Computed values

Within rVV10, PtS$_{8}$SnZr$_{2}$ (space group P3m1, no. 156) is found to have an elastic modulus C$_{33}$ of 38.80 GPa, an elastic modulus C$_{44}$ of 11.50 GPa and a Poisson's ratio ν$_{H}$ in the Hill approximation of 0.248.

Within MS0, Sb$_{2}$Sc$_{3}$Zr (space group P-4m2, no. 115) is found to have an electronic DOS in a window of about ±0.2 eV centered on the Fermi energy of 0.755 states/eV per atom.

Within HSE, I$_{3}$RbZn (space group Cmc2$_{1}$, no. 36) is found to have a cell volume per atom of 48.1 Å3/atom.

Within PET-OMat-S (machine-learned potential), AgC$_{2}$SnTi$_{4}$ (space group P-6m2, no. 187) is found to have a bulk modulus B of 126 GPa.

Mn2As (space group P4/nmm) (+1% uniaxial strain along [100]) was studied in LDA, where its magnetic moment equals 1.78 μB/atom.

Within GGA-PBEsol, Br$_{2}$ClFrMn (space group Cmcm, no. 63) (remark: not the ground state) is found to have an average electron effective mass of 1.47 mₑ.

Within GGA-PBEsol, InLaO$_{3}$ (space group P6$_{3}$/mmc, no. 194) (under uniaxial strain of -3% in the [11-20] direction) (remark: without LO-TO splitting) is found to have a highest phonon wavenumber at q = 0 (without LO–TO splitting) of 615 cm^-1.

In$_{3}$Ni$_{2}$Se$_{6}$V (space group P-62m, no. 189) was studied in LDA, where its computed band gap E$_{g}$ equals 0.00 eV.

TiW3 (space group Fm-3m) was studied in EAM (force field), where its cell volume per atom equals 16.3 Å3/atom.

Ag$_{2}$MgPbSe$_{4}$ (space group I-42m, no. 121) was studied in r²SCAN, where its softest optical mode frequency at q = 0 (negative if unstable) equals 29.77 cm^-1.

Within HSE, Ba$_{2}$CuIO$_{2}$ (space group R-3m, no. 166) is found to have a computed direct gap E$_{g}$,dir of 3.766 eV.

Within r²SCAN, NiAs-type SeTi ((11-20) in-plane biaxial strain of +2%) is found to have a computed band gap E$_{g}$ of 0.00 eV.